Compound	Case	Method	Remark	Result
gas-phase dissociative ionization e⁻ + RuMeCl3 → RuMeCl2⁺ + Cl + 2 e⁻	-	PBE0-D3(BJ)//ωB97X-D3(BJ)	not checked against measurements; a ground state's spin is unsure	reaction threshold energy from thermochemistry at 0 K 11.60 eV
unimolecular decomposition CH2Br⁻ → H + CHBr⁻ in vacuum	-	ωB97M-V//ωB97X-D3(BJ)	not checked against measurements	energy of dissociation at 0 K 3.81 eV
NHNH adsorbed on Mo(110)	-	rev-vdW-DF2	-	nearest surface Mo distance from adsorbate N 2.11 Å; N–H bond length in the adsorbate 1.03 Å; internal N-N bond length of the adsorbate 1.47 Å
amorphous SiO2 bearing 1.4 free OH groups per nm²	ligand transfer O* + Hhfac → O-H* + hfac*, which hands hfac to a top Si atom (originally bonded to 4 O), surface unit cell of 1.45 nm²	r²SCAN+rVV10	one patch of a glass that a learned potential made; the site is in a strained three-membered ring; the surface is metastable, as it has a lower form	zero-point vibrational energy correction to the barrier from the adsorbed state -0.09 eV; difference in zero-point vibrational energy between the transition state and the separated reactants -0.07 eV; zero-point energy contribution to the adsorption energy prior to reaction 0.02 eV
the gas-phase reaction RhF4 → RhF3 + F	-	CCSD(T)//PBE0-D3(BJ)	not checked against measurements; a large T1 diagnostic; the program warned about an electronic state	enthalpy change for the reaction at 298 K 311.7 kJ mol⁻¹
hydroxylated (-111) surface of monoclinic ZrO2, with 4.5 bridging OH groups per nm²	reaction C6H6N* + H* → aniline at a full inhibitor layer of aniline (bound by aniline + OH* → C6H6N* + H2O; 2.3 per nm²), 1.33 nm² surface unit cell	transition-state theory on r²SCAN+rVV10	this method missed its lab check on layers' densities and losses	log10 of net reaction events per site per second at 150 °C, disregarding competing reactions -1.3; log10 of net reaction events per site per second at 250 °C, disregarding competing reactions 2.4; log10 of net reaction events per site per second at 350 °C, disregarding competing reactions 4.8; log10 of net reaction events per site per second at 450 °C, disregarding competing reactions 6.6
a-InGaZnO (In:Ga:Zn = 10:1:1)	O atom (neighbours Zn at 1.97 Å (which has 4 O), In at 2.09 Å (5 O), In at 2.20 Å (6 O), In at 2.20 Å (6 O)), defect-free quenched configuration #2, spectral broadening 1 eV, measured ZnO peak used as the energy calibration standard	r²SCAN with half a core hole	not checked against measurements; a learned potential made the glass	O K-edge absorption cross section at the 1st of 2 peaks 1.21 Mb; X-ray absorption cross-section σ at the 2nd of 2 O K-edge peaks 0.95 Mb
low-density a-InGaZnO4 model with ρ = 4.75 g·cm⁻³	O atom (bonded to 2 Ga and 1 Zn; 1.81 Å from the defect) at interstitial H (charge +1; as a hydroxyl; nearest metals Zn at 2.4 Å, Ga at 2.5 Å, Ga at 2.6 Å, In at 2.8 Å and In at 3.0 Å)	LAK on r²SCAN geometries	such values missed their lab check; a learned potential made the glass; includes a lasting rearrangement of the glass	¹⁷O quadrupole coupling constant (C_Q) 4.30 MHz